Q: What does band alignment in G0W0 (on r2SCAN's bands) give for the (10-12) surface of Mg11CdZn12O24 (P-3m1)?
A: The ionisation energy by G0W0 is 6.32 eV and the electron affinity by G0W0 at the most stable face is 1.92 eV.

Q: What does HSE06 hybrid DFT give for InGeSiAs (I212121)?
A: The calculated band gap is 0.9 eV.